Computed values

1. Sc$_{4}$AlN$_{2}$Cl (P6$_{3}$/mmc, No. 194): r²SCAN calculated density 3.60 g/cm3, E$_{compound}$ − E$_{competing}$ phases 154 meV/atom, cohesion energy 5.36 eV/atom, DOS at E$_{F}$ 0.41 per eV per atom
2. NiV$_{2}$F$_{12}$ (R$\bar{3}$, No. 148): r²SCAN+U+rVV10 exfoliation energy (E$_{exf}$) 14.7 meV/Å^2, exfoliation energy excluding the vdW contribution 3.5 meV/Å^2
3. Ho$_{3}$Th$_{2}$Pa$_{3}$O$_{16}$ (Im$\bar{3}$m, No. 229): HSE (remark: 4f moments left out) total magnetic moment per atom 0.00 μB per atom
4. Na$_{15}$Sc$_{7}$Ir$_{8}$O$_{30}$ (C2/m, No. 12): the study of doping limits (r²SCAN, against HSE06's band edges) p-type pinning level E$_{pin}$ − E$_{VBM}$ -0.52 eV, n-type doping limit below the CBM 3.04 eV
5. LiAc$_{2}$AgO$_{4}$ (P2$_{1}$, No. 4): r²SCAN mean atomic volume 15.5 Å³ per atom
6. Lu$_{6}$Os$_{6}$Ga$_{16}$Si (Fm$\bar{3}$m, No. 225), $\mathrm{He_{i}}$ defect: MS2 total magnetic moment of the cell with one extra He atom relative to the pristine cell 0.00 μB
7. Cs$_{2}$Cu$_{4}$Te$_{3}$S$_{12}$ (R3, No. 146): a learned potential, on slabs that it relaxed and DFT didn't mean surface energy γ of the equilibrium morphology (slabs relaxed by ML force field, not by DFT) 0.12 J m⁻², area fraction of the dominant facet family in the Wulff shape (MLIP-relaxed slabs, no DFT relaxation) 65 %, Wulff shape flatness (MLIP-relaxed slabs, no DFT relaxation) 1, elongation of the equilibrium crystal shape from slabs relaxed with a machine-learned potential rather than DFT 1.3, Wulff shape sphericity (MLIP-relaxed slabs, no DFT relaxation) 0.88
8. (1 0 5)-oriented Ag$_{3}$Hg$_{2}$Zn$_{2}$ surface (I4/mmm, No. 139): r²SCAN work function Φ 4.23 eV
9. YInTe$_{2}$ (P6$_{3}$/mmc, No. 194): r²SCAN+rVV10 mean atomic volume 33.4 Å³ per atom
10. KBaRhMoO6 (F-43m): TASK calculated direct–fundamental bandgap difference (TASK) 0.00 eV
11. Pt$_{2}$GeAsSe$_{2}$ (P2$_{1}$, No. 4): r²SCAN calculated density 10.17 g/cm3, cohesion energy 4.37 eV/atom, DOS at E$_{F}$ 0.37 per eV per atom
12. CsGdI$_{4}$ (Pbcm, No. 57): r²SCAN enthalpy of formation -1.67 eV/atom